Zr(NMe2)4 adsorbed on fluorinated monoclinic HfO2(-111), with 18.3 F per nm², not dissociated, surface concentration 0.76E14 cm-2 by rev-vdW-DF2//r2SCAN+rVV10 (remark: not checked against measurements; the surface is metastable, as it has a lower form; a bond of the surface opens) => adsorption energy (negative if bound) -2.25 eV
W(NtBu)2(NMe2)2 adsorbed on amorphous InGaZnO4 with 6.9 OH per nm², not dissociated, surface concentration 0.43E14 cm-2 by rev-vdW-DF2//r2SCAN+rVV10 (remark: not checked against measurements; partly dissociated, with a bond stretched by over 18%; one small patch, and a learned potential made the glass; the surface is metastable, as it has a lower form; a bond of the surface opens) => adsorption energy (negative if bound) -1.82 eV
SiBr3Cl adsorbed on Si-terminated ZrSi2(021) (axes c < a < b) by rev-vdW-DF2 (remark: this method missed its lab check) => adsorption energy E_ads (negative = bound) -0.48 eV, ΔE_form (ref. HCl(g), SiH4(g), HBr(g), H2(g)) -3.51 eV
BF3 adsorbed on the Ru(0001) surface by RPBE//rev-vdW-DF2 (remark: the same calculation in rev-vdW-DF2 missed its lab check) => adsorption energy E_ads (negative = bound) 0.11 eV, E_form (ref. HF(g), BH3(g), H2(g)) -3.69 eV
InMe3 adsorbed on bare wurtzite ZnO(10-10), not dissociated, surface concentration 0.75E14 cm-2 by rev-vdW-DF2//r2SCAN+rVV10 (remark: not checked against measurements; partly dissociated, with a bond stretched by over 18%; at best metastable, as a reacted form is lower in r2SCAN+rVV10) => adsorption energy (negative if bound) -1.64 eV
SiF4 on α-quartz SiO2(0001) with 9.7 geminal silanols per nm², not dissociated, surface concentration 0.70E14 cm-2 by HSE06-D3//r2SCAN+rVV10 (remark: the same calculation in r2SCAN+rVV10 missed its lab check) => adsorption energy (negative if bound) -0.27 eV
SiCl2 adsorbed on Si-terminated TiSi2(111) (Strukturbericht C54) by RPBE//rev-vdW-DF2 (remark: the same calculation in rev-vdW-DF2 missed its lab check) => adsorption energy E_ads (negative = bound) -1.26 eV, E_form (ref. HCl(g), SiH4(g), H2(g)) -1.34 eV
Br adatom on clean Rh(111), 1.01/nm² coverage by rev-vdW-DF2 (remark: the same calculation in r2SCAN+rVV10 missed its lab check) => adsorption energy (negative if bound) -3.43 eV, adsorption energy per half Br2 molecule consumed, free Br2 as reference -2.19 eV
CO2/Mo(110), clean surface, not dissociated, surface concentration 0.89E14 cm-2 by r2SCAN+rVV10 (remark: this method missed its lab check; at best metastable, as a reacted form is lower in r2SCAN+rVV10) => adsorption energy (negative if bound) -1.77 eV
O3 on bare h-La2O3(0001), not dissociated, surface concentration 0.83E14 cm-2 by ωB97M-V//r2SCAN+rVV10 => adsorption energy (negative if bound) -0.95 eV
SiH3Cl adsorbed on bare Cu(111), coverage 1.14 per nm², intact by r2SCAN+rVV10 (remark: this method missed its lab check; at best metastable, as a reacted form is lower in r2SCAN+rVV10) => adsorption energy (negative if bound) -0.73 eV
AlMe3 adsorbed on bare anatase TiO2(101), not dissociated, surface concentration 0.86E14 cm-2 by HSE06-D3//r2SCAN+rVV10 (remark: not checked against measurements; counts from the monomer, though the vapour can be largely dimers) => adsorption energy (negative if bound) -1.80 eV
SiH3OC(CH3)(CHC(CH3)(O)) on the Ni/Si termination of NiSi(111) by optB88-vdW//rev-vdW-DF2 (remark: the same calculation in rev-vdW-DF2 missed its lab check; a lower, chelated state may have been missed) => adsorption energy E_ads (negative = bound) -2.25 eV, ΔE_form (ref. CH4(g), H2O(g), SiH4(g), H2(g)) 2.75 eV
SiCl4 on a GaN(0001) slab with 75% as many Cl as top Ga atoms, not dissociated, surface concentration 0.95E14 cm-2 by rev-vdW-DF2//r2SCAN+rVV10 (remark: not checked against measurements; the slab has an unscreened polarization field; a bond of the surface opens) => adsorption energy (negative if bound) -0.31 eV
ClF3 on Si(100)-(2×1) with each dimer atom capped by a single F, not dissociated, surface concentration 0.85E14 cm-2 by HSE06-D3//r2SCAN+rVV10 (remark: not checked against measurements; at best metastable, as a reacted form is lower in r2SCAN+rVV10) => adsorption energy (negative if bound) -0.42 eV
thiophene adsorbed on bare NiAl(110), coverage 1.08 per nm², intact by rev-vdW-DF2 (remark: the same calculation in r2SCAN+rVV10 missed its lab check) => adsorption energy (negative if bound) -0.62 eV
atomic N adsorbed on bare θ-TaN(0001), ending in Ta, 1.12/nm² coverage by vdW-DF2 (remark: the same calculation in r2SCAN+rVV10 missed its lab check; the surface is metastable, as it has a lower form) => adsorption energy (negative if bound) -7.60 eV, adsorption energy per half N2 molecule consumed, free N2 as reference -2.49 eV
EtSH adsorbed on TiN(111), with a full layer of O in the places of the next N, and H on one O in three, not dissociated, surface concentration 1.08E14 cm-2 by vdW-DF2 (remark: not checked against measurements; an idealized termination) => adsorption energy (negative if bound) -0.59 eV
ZrCl4 adsorbed on hydroxylated β-Ga2O3(010), with 5.8 terminal OH and 5.8 bridging OH per nm², coverage 0.73 per nm², intact by rev-vdW-DF2//r2SCAN+rVV10 (remark: not checked against measurements; partly dissociated, with a bond stretched by over 18%; at best metastable, as a reacted form is lower in r2SCAN+rVV10) => adsorption energy (negative if bound) -2.01 eV
RuO4 on a β-Si3N4(0001) substrate with OH and NH areal densities of 6.0 and 6.0 nm⁻², respectively, not dissociated, surface concentration 0.67E14 cm-2 by RPA+rSE@PBEsol//r2SCAN+rVV10 (remark: not checked against measurements; the surface is metastable, as it has a lower form) => adsorption energy (negative if bound) -0.46 eV
atomic Cl adsorbed on bare Si0.5Ge0.5(100), with buckled dimers (p(2×2)), 0.82/nm² coverage by ωB97M-V//r2SCAN+rVV10 (remark: the same calculation in r2SCAN+rVV10 missed its lab check; one random arrangement of the alloy) => adsorption energy (negative if bound) -3.85 eV, adsorption energy per half Cl2 molecule consumed, free Cl2 as reference -2.60 eV
SiMe4 adsorbed on AlN(0001), with NH2 on three in four of the top Al atoms and NH3 on the rest, not dissociated, surface concentration 1.00E14 cm-2 by rev-vdW-DF2//r2SCAN+rVV10 (remark: not checked against measurements; the slab has an unscreened polarization field) => adsorption energy (negative if bound) -0.31 eV
O2 adsorbed on a free monolayer of WSe2, coverage 0.66 per nm², intact by r2SCAN+rVV10 (remark: not checked against measurements) => adsorption energy (negative if bound) -0.11 eV
H2 adsorbed on hydroxylated α-Al2O3(0001), with 15.3 bridging OH per nm², coverage 0.73 per nm², intact by HSE06-D3//r2SCAN+rVV10 (remark: not checked against measurements) => adsorption energy (negative if bound) -0.10 eV